Simulation summary

transition-state theory on optB88-vdW//r2SCAN+rVV10 run on clean (0001) surface of ruthenium, reaction SiH3(nBu) → SiH2(nBu)* + H* (SiH3(nBu) = butylsilane), 1.01 nm² supercell, gas pressure 10 Pa (remark: r2SCAN+rVV10 missed its lab check on sticking probabilities; an upper limit; no saddle was found; other bonds change too) finished: log₁₀ of the net reaction rate per surface site (s⁻¹) at 150 °C, side reactions ignored = 4.4, log₁₀ of the net reaction rate per surface site (s⁻¹) at 250 °C, side reactions ignored = 4.4, log₁₀ of the net reaction rate per surface site (s⁻¹) at 350 °C, side reactions ignored = 4.4, log₁₀ of the net reaction rate per surface site (s⁻¹) at 450 °C, side reactions ignored = 4.3
ωB97M-V/SMD//B3LYP-D4 run on first intermediate in the aqueous cleavage of the Ge-N bond of Ge(OH)3-NHGe(OH)3 (a cluster model of the oxidised surface of a nitride of Ge) by OH⁻, 3 further explicit waters, etchant at 1 mol/L, associative path; at this point: adduct finished: Wiberg bond index of the Ge–N bond to the leaving group = 0.75, intrinsic atomic orbital (IAO) charge on the Ge center = 1.66 e, q_IAO(leaving N) = -1.09 e
HISS run on interstitial H in amorphous InGaZnO4 of low density (4.75 g/cm³), 168-atom sample no. 7, Fermi level at the conduction band minimum, against ½H2 (remark: a learned potential made the glass; not checked against measurements) finished: formation energy at the most stable site in charge state +1 = -0.77 eV, lowest formation energy over sites at charge -1, considering only hydride configurations at -1 = -0.05 eV
r2SCAN molecular dynamics run on MoS₂, PKA on the S sublattice, 2H structure, 3-fold Mo coordination, 150 atoms per simulation cell, 0 K, r2SCAN+rVV10 lattice, initial velocity ≈3° from [0001̄] and 128° from one of the atom's outgoing bond vectors, along a line missing the Mo 4.7 Å ahead by 0.2 Å (remark: not checked against measurements; from the kinematics of one head-on collision with a free atom) finished: lowest H ion impact energy that can deliver the threshold recoil for any residual damage = 67.1 eV, lowest He ion impact energy that can deliver the threshold recoil for any residual damage = 20.1 eV, lowest B ion impact energy that can deliver the threshold recoil for any residual damage = 10.5 eV, lowest F ion impact energy that can deliver the threshold recoil for any residual damage = 8.49 eV, lowest Ar ion impact energy that can deliver the threshold recoil for any residual damage = 8.03 eV, lowest As ion impact energy that can deliver the threshold recoil for any residual damage = 9.45 eV